Task: estimate the r2SCAN result for Y4Ge7 (C2221).
Answer: 11 component of the elastic stiffness tensor in Voigt notation 139 GPa, 12 component of the elastic stiffness tensor in Voigt notation 52.3 GPa, 13 component of the elastic stiffness tensor in Voigt notation 39.3 GPa, 22 component of the elastic stiffness tensor in Voigt notation 151 GPa, 23 component of the elastic stiffness tensor in Voigt notation 53.7 GPa and 33 component of the elastic stiffness tensor in Voigt notation 133 GPa

Task: estimate the r2SCAN+U result for Fe10O11 (#2).
Answer: 44 component of the elastic stiffness tensor in Voigt notation 73.6 GPa, 55 component of the elastic stiffness tensor in Voigt notation 76.8 GPa, 66 component of the elastic stiffness tensor in Voigt notation 65.4 GPa, 14 component of the elastic stiffness tensor in Voigt notation 12.3 GPa, 15 component of the elastic stiffness tensor in Voigt notation 2.9 GPa and 16 component of the elastic stiffness tensor in Voigt notation -10.1 GPa